{"formula": "Mn3Co4Ge", "sg": "I4/mmm, No. 139", "case": "(114) surface, top layer Mn3Co4Ge, then Mn3Co4Ge", "xc": "DFT-r2SCAN", "specific surface energy [J m⁻²]": 2.23}